Calculated properties

Within r2SCAN, Zr2TiTaP2 (Immm) is found to have a crystal density of 7.78 g cm⁻³, an energy relative to the most stable decomposition products of 26 meV/atom, an atomization energy per atom of 6.31 eV atom⁻¹ and a DOS at the Fermi level of 0.40 per eV per atom. Within r2SCAN+U, CrO2H (R-3m) is found to have a crystal density of 4.15 g cm⁻³ and an energy relative to the most stable decomposition products of 15 meV/atom. As measured, CrO2H (bracewellite, Pnma) has a density of 4.47 g/cm³ (single crystal).